Ta2CrRu in Fm-3m, point defect V_{Ru}^{×}, 32-atom simulation cell, with respect to the elemental phases by PET-OMat-S (machine-learned potential) -> defect formation energy 2.87 eV
SnGe4S2Te3 in Cm, point defect V_{Te}^{×} (site 3 of 3), 30-atom simulation cell, with respect to the elemental phases by HSE (remark: doubtful: it includes the strain energy of another functional's geometry) -> defect formation energy 1.92 eV
NaLaCoWO6 in P2_1/m, point defect V_{Co}^{×}, 40-atom simulation cell, with respect to the elemental phases by r²SCAN -> defect formation energy 2.80 eV
SnGe4O9 in C2, point defect Sn_{i}^{×}, 28-atom simulation cell, with respect to the elemental phases by vdW-DF2 (remark: doubtful: it includes the strain energy of another functional's geometry) -> defect formation energy 1.66 eV
InGa2AlSb4 in Amm2, point defect V_{Sb}^{×} (next to 1 Al, 2 Ga and 1 In), 32-atom simulation cell, with respect to the elemental phases by HSE (remark: doubtful: it includes the strain energy of another functional's geometry) -> defect formation energy 2.93 eV
VSe2H, point defect v_{V}^{×} in a sheet, 48-atom simulation cell, with respect to the elemental phases by r²SCAN -> defect formation energy 6.98 eV
Ga5AlN3Sb3 in Cm, neutral O interstitial, 36-atom cell, from the pure elements by GGA-PBEsol -> defect formation energy -2.69 eV
Sr2CdTeO6 in C2/m, point defect V_{O}^{×} (4-fold site), 30-atom simulation cell, with respect to the elemental phases by HSE (remark: doubtful: it includes the strain energy of another functional's geometry) -> defect formation energy 3.04 eV
BaPtGa3 in I4mm, point defect V_{Ga}^{×} (4-fold site), 25-atom simulation cell, with respect to the elemental phases by HSE (remark: doubtful: it includes the strain energy of another functional's geometry) -> defect formation energy 1.39 eV
MgCd2Zn3S6 in Cm, point defect V_{Zn}^{×} (site 1 of 3), 36-atom simulation cell, with respect to the elemental phases by GGA-PBEsol (remark: doubtful) -> defect formation energy 4.30 eV
Y8SbTe4Se3 in R-3m, neutral Y vacancy (next to 3 Se and 3 Te), 32-atom cell, from the pure elements by rev-vdW-DF2 (remark: doubtful: it includes the strain energy of another functional's geometry) -> defect formation energy 1.07 eV
Hf8C3N2 in C2/m, point defect V_{C}^{×} (site 2 of 2), 26-atom simulation cell, with respect to the elemental phases by r²SCAN -> defect formation energy 3.47 eV
GdCo2Si2 in I4/mmm, point defect Co_{Gd}^{×}, 40-atom simulation cell, with respect to the elemental phases by GGA-PBEsol -> defect formation energy 4.13 eV
Y8P4Se3 in C2/m, point defect V_{Y}^{×} (next to 3 P and 2 Se), 30-atom simulation cell, with respect to the elemental phases by LDA (remark: doubtful: it includes the strain energy of another functional's geometry) -> defect formation energy 3.63 eV
Fe3PtPdNi7 in Pmm2, point defect V_{Pt}^{×}, 48-atom simulation cell, with respect to the elemental phases by BEEF-vdW (remark: doubtful: it includes the strain energy of another functional's geometry) -> defect formation energy 1.73 eV
TaTi5C4Si2 in P-3m1, point defect V_{Si}^{×}, 48-atom simulation cell, with respect to the elemental phases by r²SCAN+SOC -> defect formation energy 2.03 eV
Pt4Cu5Ge in P-1, point defect V_{Pt}^{×} (next to 8 Cu, 1 Ge and 3 Pt), 30-atom simulation cell, with respect to the elemental phases by PET-OMat-S (machine-learned potential) -> defect formation energy 1.51 eV
LaYSc2O6 in Pmn2_1, point defect V_{La}^{×}, 40-atom simulation cell, with respect to the elemental phases by r²SCAN+D3(BJ) -> defect formation energy 13.61 eV
SrMg2Sn2 in P4/nmm, point defect Sn_{Mg}^{×} (5-fold site), 30-atom simulation cell, with respect to the elemental phases by SG4 (remark: doubtful: it includes the strain energy of another functional's geometry) -> defect formation energy 0.54 eV
InAl3As4 in P3m1, point defect Al_{In}^{×}, 32-atom simulation cell, with respect to the elemental phases by HSE (remark: doubtful: it includes the strain energy of another functional's geometry) -> defect formation energy -0.72 eV
Ba5Sr2Ca5 in C2/m, point defect V_{Ca}^{×} (site 3 of 3), 36-atom simulation cell, with respect to the elemental phases by HSE (remark: doubtful: it includes the strain energy of another functional's geometry) -> defect formation energy 0.74 eV
Ga5AlP3Sb3 in Pmm2, neutral P vacancy (site 3 of 3), 24-atom cell, from the pure elements by PET-OMat-S (machine-learned potential) -> defect formation energy 2.88 eV
Al7As3Sb4 in R3m, point defect Sb_{As}^{×} (site 2 of 3), 42-atom simulation cell, with respect to the elemental phases by HSE (remark: doubtful: it includes the strain energy of another functional's geometry) -> defect formation energy 0.58 eV
Cu8In3Sn in P3m1, point defect In_{Cu}^{×} (site 1 of 4), 36-atom simulation cell, with respect to the elemental phases by r²SCAN -> defect formation energy 0.94 eV